Simulation summary

1. Cd3Be2Se4Te (Imm2): PBEsol enthalpy of formation -0.54 eV atom⁻¹
2. In5PBi2Sb2 (I-4m2): PBEsol enthalpy of formation -0.01 eV atom⁻¹
3. RbMg4As3 (P4/mmm): LDA enthalpy of formation -0.64 eV atom⁻¹
4. Ti2Ru3Ni2Al3 (P4mm): PET-OMat-S (machine-learned potential) enthalpy of formation -0.69 eV atom⁻¹
5. ordered Cs2PdTe1.5Se0.5 (Cmc21), 50% unlike-species pairs, Cm ordering: r2SCAN enthalpy of formation -0.99 eV atom⁻¹
6. ordered TiS0.4Se0.8Te0.8 (P3m1): rev-vdW-DF2 enthalpy of formation -1.04 eV atom⁻¹
7. CsLi3S2 (P-4m2): HSE06 enthalpy of formation -0.98 eV atom⁻¹
8. TiSn2S4Se2 (C2/m): rev-vdW-DF2 enthalpy of formation -0.69 eV atom⁻¹
9. Fe6Al2PN (C2/m): PBEsol enthalpy of formation -0.20 eV atom⁻¹
10. RbMgCrCl6 (P312): PET-OMat-S (machine-learned potential) enthalpy of formation -1.77 eV atom⁻¹
11. NaTlHg2Sb2 (P-3m1): r2SCAN enthalpy of formation -0.16 eV atom⁻¹
12. Ca2ReRh3 (R-3m): PET-OMat-S (machine-learned potential) enthalpy of formation -0.28 eV atom⁻¹
13. TiW2Re4 (I4mm): r2SCAN enthalpy of formation -0.05 eV atom⁻¹
14. ScTaN2O (P4mm): PBEsol enthalpy of formation -1.87 eV atom⁻¹
15. MoAl5 (P6322): OFR2 (remark: doubtful: it includes the strain energy of another functional's geometry) enthalpy of formation -0.25 eV atom⁻¹
16. CsGeSb (P63mc): PBEsol+D3(BJ) enthalpy of formation -0.28 eV atom⁻¹